First-principles data

According to TASK, an O vacancy with added H and F near the interface of orthorhombic Hf0.5Zr0.5O2(100) on amorphous SiO2 (in orthorhombic Hf$_{0.5}$Zr$_{0.5}$O$_{2}$, 0.3 Å from interface 1) (remark: one site in one model; shallow levels aren't counted) has a stable charge with the Fermi level at the VBM of orthorhombic Hf0.5Zr0.5O2 of 2 e and a stable charge with the Fermi level at the CBM of orthorhombic Hf0.5Zr0.5O2 of -2 e.
According to r2SCAN, an O vacancy near the interface of orthorhombic Hf$_{0.5}$Zr$_{0.5}$O$_{2}$(100) on amorphous Al$_{2}$O$_{3}$ (distance to interface 1 = 5.1 Å, in a-Al$_{2}$O$_{3}$, Al coordination number 3) (remark: one site in one model; shallow levels aren't counted; a nearby site is lower; a lower state of another sort isn't counted; a lower structure may be missing) has a stable charge with the Fermi level at the VBM of orthorhombic Hf0.5Zr0.5O2 of 2 e and a stable charge with the Fermi level at the CBM of orthorhombic Hf0.5Zr0.5O2 of 0.00 e.